Simulation summary

| crystal | method | energy per unit interface area [J/m²] |
|---|---|---|
| Be5Au–SiGe (001) interface | r²SCAN | 1.19 |
| Mg3La–AlN (0001) interface | r²SCAN | 1.42 |
| C49-TiSi2–Si (111) interface, with segregated Er | r²SCAN | 0.90 |
| Rh2Sb–β-Ga2O3 (100) interface | r²SCAN | 1.36 |
| Eu–InGaAs2 (001) interface | r²SCAN | -3.60 |
| PtSi–Si (111) interface, with segregated Sb | r²SCAN | 0.85 |
| CoSn2–3C-SiC (001) interface | r²SCAN | 1.69 |
| LaZn–c-BN (001) interface | r²SCAN | 2.43 |